Calculations on PbSb3OSe2S2F (C2/m) with r²SCAN+rVV10 yield a crystallographic density Dx of 5.89 g/cc, a decomposition energy (negative if stable) of 17 meV/atom and an atomization energy per atom of 3.54 eV atom⁻¹.
With Boltzmann equation in r²SCAN, we obtain for tetragonal ZnGe5As2 (P-4m2) (temperature: 300) (remark: without scattering by electrons) a r²SCAN-calculated mean κph at 300 K of 27.5 W/m·K, a minimum over directions of the lattice thermal conductivity κl at 300 K from r2SCAN Boltzmann transport of 21.81 W/m·K and a ratio of κL in the most conductive direction to that in the least conductive at 300 K (Boltzmann transport, r²SCAN) of 1.39.
With r²SCAN with independent particles and G0W0's gap, we obtain for AlSbO4 (Cmmm) (gap: G0W0, wavelength: 589, thickness: 500) a variation of the optical absorption onset with polarisation of 0.87 eV, an α at λ = 589 nm of 0.00 per μm, a photovoltaic efficiency limit for an absorber thickness of 500 nm of 0.0 %, an ε∞ (IPA) of 3.31 and an Abbe number (νd) of 61.7.
With r2SCAN, we obtain for orthorhombic HoNbO3 (Ima2) a decomposition energy (negative if stable) of -38 meV/atom.
With r2SCAN, we obtain for Cs2NaP3O9 (P213) an average volume per atom of 17.7 Å³ per atom.
With r2SCAN, we obtain for the (111) surface of K2RuSnH6 (Fm-3m) (remark: may be polar) an E_surf of 0.32 J/m^2.
With LDA, we obtain for Ti2V2W3Zn (P4/mmm) a bulk modulus of 208 GPa.
Calculations on orthorhombic BHSe (Pnnm) with HSE06+D3 yield an average volume per atom of 12.8 Å³ per atom.
Calculations on the (113) surface of Li2NiSi (P42/mmc) (no spin) with r2SCAN yield an E_surf of 0.92 J/m^2.
With r²SCAN+rVV10, we obtain for cubic MgHgSn (F-43m) a plasma frequency along the a axis of 4.63 eV, an intraband plasma frequency for b-axis polarisation of 4.63 eV, an ωp,c of 4.63 eV and a max. eigenvalue of the ωp tensor of 4.63 eV.
With r²SCAN+U, we obtain for Zn2W3O8 (P63mc) a net spin moment of 0.00 Bohr magnetons per atom.
With r²SCANh, we obtain for orthorhombic KLiSn2Te3 (Pmn21) an average volume per atom of 32.5 Å³ per atom.
Calculations on a cubic HfOS(110) slab (P213) with r2SCAN yield an E_surf of 1.01 J/m^2.
With r²SCAN+rVV10, we obtain for trigonal AgScP2Se6 (P-31c) a heat of formation of -0.63 eV atom⁻¹.
Calculations on orthorhombic Mn2FeCo3AlSi (Pmm2) with r2SCAN yield an average volume per atom of 11.4 Å³ per atom.
With r2SCAN, we obtain for tetragonal TiIr an RMS Fermi velocity vF,rms of 4.78 10⁵ m/s, a plasma frequency along the a axis of 5.61 eV, an intraband plasma frequency for b-axis polarisation of 5.61 eV and an ωp,c of 7.22 eV.
With r2SCAN, we obtain for MgZr2N3 (P-3m1) an average volume per atom of 11.6 Å³ per atom.
With r²SCAN+U, we obtain for orthorhombic CrTaO4 (Pmc21) a crystallographic density Dx of 6.90 g/cc and a decomposition energy (negative if stable) of 97 meV/atom.
With r2SCAN, we obtain for orthorhombic NaCa3Nb4O12 (Pmmn) an average volume per atom of 12.2 Å³ per atom.
Calculations on cubic ReO3 with PBEsol yield a logarithmically averaged phonon energy ħω_log of 47.9 meV and a λep⟨(ħω)²⟩ of 831 meV².
Calculations on orthorhombic GdAuO3 (Pbcm) with r2SCAN yield an average volume per atom of 13.8 Å³ per atom.
With r²SCAN+rVV10, we obtain for K3AgAu3 (Cmcm) a crystallographic density Dx of 6.82 g/cc, a decomposition energy (negative if stable) of 19 meV/atom, an atomization energy per atom of 2.68 eV atom⁻¹ and a total density of states (TDOS) at EF of 0.25 per eV per atom.
With r2SCAN, we obtain for orthorhombic La4BiO4I (Cmmm) a heat of formation of -3.10 eV atom⁻¹.
Calculations on tetragonal NaLiTlBi (P4/nmm) with HSE06 (remark: without spin-orbit coupling) yield a calculated band gap Eg of 0.42 eV.